LaCo2 (space group P6/mmm) was studied in r2SCAN, where its quadrupole coupling size (Co) equals 35.4 MHz and its highest NQR line (Co) equals 7.59 MHz. RbTl2I3 (space group I4/mmm) was studied in r2SCAN+rVV10, where its energy above hull equals 20 meV/atom, its cohesive energy equals 2.68 eV/atom, its density equals 5.49 g/cm³ and its formation energy with spin-orbit coupling equals -0.971 eV/atom. Na4PtIn3O8 (space group C2/m) was studied in r2SCAN, where its distance to the next valence band of its spin equals 0.84 eV. HfTi2Ni4Sb4 (space group I-42m) was studied in HSE06, where its calculated least direct gap equals 1.41 eV, its calculated band gap with spin-orbit coupling equals 0.87 eV and its calculated least direct gap with spin-orbit coupling equals 1.39 eV.